DFT results

At the rev-vdW-DF2 level, Sn in place of one Si atom 4.6 Å below the Si/Ti-terminated C54-TiSi2(131) surface (axes a < b < c) (remark: this method missed its lab check on pure metals) shows a substitutional defect formation energy with chemical potentials from solid α-Sn and solid Si of 1.29 eV.

At the RPBE on rescaled rev-vdW-DF2 geometries level, a single zirconium solute atom on a substitutional site 1.8 Å below the (100) surface of rhodium (remark: the same calculation in rev-vdW-DF2 missed its lab check on pure metals) shows an energy to replace one rhodium atom with zirconium using the elemental solids as reservoirs of -2.43 eV and a segregation energy relative to the equivalent site 3.7 Å below the surface (negative if this site is favored) of -0.45 eV.

At the BEEF-vdW on rescaled rev-vdW-DF2 geometries level, one Sb atom filling a single Si vacancy 5.0 Å beneath the Si/Ti-terminated (210) facet of TiSi (lattice parameters b < c < a) (remark: the same calculation in rev-vdW-DF2 missed its lab check on pure metals) shows an E<sub>subst</sub> for Sb replacing Si, with μ(Sb) = E(SbH<sub>3</sub>, gas) − (3/2)E(H<sub>2</sub>, gas) and μ(Si) = E(solid Si) per atom of 0.67 eV.

At the RPBE on rescaled rev-vdW-DF2 geometries level, Ag_Mo defect 1.7 Å beneath the Si-terminated hexagonal MoSi<sub>2</sub>(10-11) surface (Ag shifts off the site during geometry optimization) (remark: the same calculation in rev-vdW-DF2 missed its lab check on pure metals) shows an energy to replace one molybdenum atom with silver using the elemental solids as reservoirs of 2.07 eV and a segregation energy relative to the equivalent site 4.6 Å below the surface (negative if this site is favored) of -1.38 eV.

At the RPBE on rescaled rev-vdW-DF2 geometries level, Mg substituted for one N atom 4.8 Å below the N-terminated ε-TaN(10-11) surface (remark: the same calculation in rev-vdW-DF2 missed its lab check on pure metals; metastable, as a structure with a displaced host atom lies over 1 eV lower) shows a substitution energy of Mg for N, Mg from solid Mg, N returned to gaseous NH<sub>3</sub> minus 3/2 H<sub>2</sub> of 9.29 eV.

At the RPBE on rescaled rev-vdW-DF2 geometries level, P in place of one Ru atom 4.4 Å below the Ru(10-11) surface (remark: the same calculation in rev-vdW-DF2 missed its lab check on pure metals) shows an E<sub>subst</sub> for P replacing Ru, with μ(P) = E(PH<sub>3</sub>, gas) − (3/2)E(H<sub>2</sub>, gas) and μ(Ru) = E(solid Ru) per atom of 0.65 eV.